First-principles data

[PBE0-D3(BJ)//ωB97X-D3(BJ)] gas-phase CF3CH2CHF2 fragmenting into CHF2CH2CF2 and atomic fluorine, parent molecule: 1,1,1,3,3-pentafluoropropane (remark: not checked against measurements): bond strength (BDE, 0 K) = 5.22 eV